Calculated properties

Task: estimate the DFT (r2SCAN) result for an O atom (bonded to 1 In and 2 Ga at 1.84 to 2.15 Å) in amorphous InGaZnO4 (cooled at 3 K/ps) (defect-free, quenched sample 8) (remark: such values missed their lab check; a learned potential made the glass).
Answer: ¹⁷O C_Q 2.46 MHz and electric field gradient asymmetry parameter 0.16